{"compound": "CeLi2NaSb2", "space_group": "P-3m1", "method": "DFT-r2SCAN", "conduction-band effective mass [m_0]": 0.84}
{"compound": "C8H20AuF6N4P", "space_group": "C2/m", "method": "r2SCAN+rVV10", "conduction-band effective mass [m_0]": 2.40}
{"compound": "La2SeF4", "space_group": "P4_2/mnm", "method": "DFT-r2SCAN", "conduction-band effective mass [m_0]": 2.50}
{"compound": "Ba3O2At2", "space_group": "C2/m", "method": "r2SCAN+rVV10", "conduction-band effective mass [m_0]": 0.67}
{"compound": "C15H13Cl2NO2", "space_group": "P-1", "method": "r2SCAN+rVV10", "conduction-band effective mass [m_0]": 2.90}
{"compound": "CrP5O15", "space_group": "P2_1/m", "method": "r2SCAN+U+rVV10", "conduction-band effective mass [m_0]": 8.20}
{"compound": "CrMg3Br8", "space_group": "C2/m", "method": "r2SCAN+U+rVV10", "conduction-band effective mass [m_0]": 3.90}
{"compound": "MgN2H6Cl2", "space_group": "C2/m", "method": "r2SCAN+rVV10", "conduction-band effective mass [m_0]": 0.42}
{"compound": "Zn2InF8", "space_group": "P-1", "method": "r2SCAN+rVV10", "conduction-band effective mass [m_0]": 5.20}
{"compound": "Bi3O4Cl", "space_group": "C2/c", "method": "DFT-r2SCAN", "conduction-band effective mass [m_0]": 0.38}
{"compound": "NbPaO5", "space_group": "P222_1", "method": "DFT-r2SCAN", "conduction-band effective mass [m_0]": 1.20}
{"compound": "CuNbP2O8", "space_group": "P2_1/m", "method": "DFT-r2SCAN", "conduction-band effective mass [m_0]": 7.50}